Simulation summary

| formula | symmetry | case | method | result |
|---|---|---|---|---|
| GeAs2Te4 | R-3m | -2% uniaxial strain along [11-20] | r2SCAN+rVV10 | E$_{strained}$ − E$_{unstrained}$ 2.856 meV atom⁻¹; longitudinal stress in uniaxial tension (+) or compression (−) -1.691 GPa |
| Co$_{2}$RuSi$_{2}$ | R3m, No. 160 | - | HISS | net magnetic moment μ 0.43 μB per atom |